DFT results

SnGeO$_3$ [#148], 2D sheet, 2-layer-thick film by rVV10 -> cleaving energy 0.36 J/m^2